First-principles data

Compound; Case; Theory; Remark; Result
CH3NC(CH3)NC(ads) → CH2NC(CH3)NC(ads) + H(ads) on the Ru(10-15) surface; -; rev-vdW-DF2; not checked against measurements; reaction energy relative to isolated adsorbed species, without coadsorbate interactions -0.40 eV
the reaction SiOC(CF3)(CHC(CF3)(O))* → hfac* + Si* on Rh(211); hfac: hexafluoroacetylacetonate; rev-vdW-DF2; not checked against measurements; reaction energy relative to isolated adsorbed species, without coadsorbate interactions 0.31 eV
decomposition of adsorbed Al(N(CH3)2)3F to adsorbed Al(N(CH3)2)3 and adsorbed F on IrAl(110) terminated by both Al and Ir; -; optB88-vdW//rev-vdW-DF2; this method puts whole depositions too far uphill; reaction energy relative to isolated adsorbed species, without coadsorbate interactions 0.37 eV
SiFI3* → SiFI2* + I* on the Si-terminated tetragonal MoSi2(112) surface; -; rev-vdW-DF2; "not checked against measurements; an adsorbate has partly split"; reaction energy relative to isolated adsorbed species, without coadsorbate interactions -0.50 eV
bare Mo(110); "reaction PhPO3H2 → C6H6O3P* + H* (by C-H scission; PhPO3H2 = phenylphosphonic acid), 1.12 nm² cell"; RPBE//r²SCAN+rVV10; not checked against measurements; reaction energy from the separated reactants to the adsorbed products -1.51 eV
bare Cu(111); "reaction [C2H5O]* + Hf(MeCp)2Me(OMe) → Me* + [C2H5O]Hf(MeCp)2(OMe) (Hf(MeCp)2Me(OMe) = methoxo(methyl)bis(methylcyclopentadienyl)hafnium) at a full inhibitor layer of ethanol (bound by EtOH → C2H5O* + ½ H2; 4.7 per nm²), 1.48 nm² cell"; optB88-vdW//r²SCAN+rVV10; not checked against measurements; reaction energy from the separated reactants to the adsorbed products -1.38 eV
hydroxylated m-HfO2(-111) (2.3 terminal OH nm⁻², 2.3 bridging OH nm⁻²); "reaction O-Hf(NEtMe)3* → O-HfH(NEtMe)2* + MeN=CHMe (β-hydride elimination; following O-H* + Hf(NEtMe)4 → O-Hf(NEtMe)3* + HNEtMe; the grafted Hf is bonded to two O of the surface), lateral cell area of 1.31 nm²"; r²SCAN+rVV10; not checked against measurements; "reaction energy ΔE_r to the isolated products 2.24 eV; overall reaction energy to separated products, best site found 1.97 eV; ΔE(ads. products), pre-desorption reaction energy 1.71 eV; product desorption energy 0.53 eV"
hydrogenated amorphous silicon carbonitride (a-SiCN:H, 39 at.% H, Si36N22C28H54 cell); reaction Si-N + H2S → Si-SH + H-N of one molecule with one Si-N bond, minimum from a search over such bonds; PBE0-D3(BJ) on r²SCAN+rVV10 geometries; "the same calculation in r2SCAN+rVV10 missed its lab check on reaction energies; the glass is a bond-switching model"; energy of reaction from the separated gas molecule and glass, negative when energetically favored -1.31 eV
reaction TiCl4* + SiI3* → TiCl3* + SiClI3* on Si-terminated C49-TiSi2(021) (axes a < c < b); -; optB88-vdW//rev-vdW-DF2; "this method puts whole depositions too far uphill; the surface itself rearranges; an adsorbate has partly split"; reaction energy relative to isolated adsorbed species, without coadsorbate interactions 0.11 eV
the reaction HN(CH3)2* → N(CH3)2* + H* on Al/Rh-terminated RhAl(110); -; optB88-vdW//rev-vdW-DF2; not checked against measurements; reaction energy relative to isolated adsorbed species, without coadsorbate interactions 0.15 eV
CH3NCH2* ⟶ CH2NCH2* + H* at the Ni-terminated (100) facet of δ-phase Ni2Si (lattice constants b < a < c); -; rev-vdW-DF2; not checked against measurements; reaction energy relative to isolated adsorbed species, without coadsorbate interactions 0.32 eV
a-SiO2 (4.1 OH/nm²); "reaction O-H* + Ru(tmm)(CO)3 → O-Ru(CO)3(tmm·H)* (Ru(tmm)(CO)3 = tricarbonyl(trimethylenemethane)ruthenium) at a full inhibitor layer of butanoic acid (bound by nPrCOOH + OH* → C4H7O2* + H2O; 3.4 per nm²), less one molecule per cell,, slab cell with a surface area of 1.45 nm²"; optB88-vdW//r²SCAN+rVV10; "not checked against measurements; one patch of a glass that a learned potential made; the slab has a lower form"; reaction energy from the separated reactants to the adsorbed products -1.00 eV
clean (110) facet of W; "reaction [O]* + MoCl5 → Cl* + [O]MoCl4* at a full inhibitor layer of CF3COOH (bound by CF3COOH → C2OF3* + O* + ½ H2; 3.4 per nm²), slab cell with a surface area of 1.48 nm²"; r²SCAN+rVV10; "not checked against measurements; other bonds change too"; "reaction energy from the separated reactants to the adsorbed products -2.18 eV; reaction energy from the separated reactants to the separated products -0.06 eV"
reaction CHCHCHC* + O* → CCHCHC* + OH* on the Ir(111) surface; -; r²SCAN+rVV10//rev-vdW-DF2; not checked against measurements; reaction energy relative to isolated adsorbed species, without coadsorbate interactions -0.06 eV
a-Al2O3 (7.2 OH/nm²); "reaction [C8H17S]* + MoCl5 → Cl* + [C8H17S]MoCl4 at a full inhibitor layer of 1-octanethiol (bound by OctSH + OH* → C8H17S* + H2O; 4.5 per nm²), less one molecule per cell,, slab cell with a surface area of 1.11 nm²"; optB88-vdW//r²SCAN+rVV10; "not checked against measurements; in the adsorbed product the ligand only bridges to the surface; one patch of a glass that a learned potential made; the slab has a lower form"; reaction energy from the separated reactants to the adsorbed products -1.41 eV
bare TiN(100) slab; reaction pyrrole → NC4H4* + H* (by N-H scission, with the H going to the surface's N), slab cell with a surface area of 1.16 nm²; r²SCAN+rVV10; not checked against measurements; reaction energy from the separated reactants to the adsorbed products -0.58 eV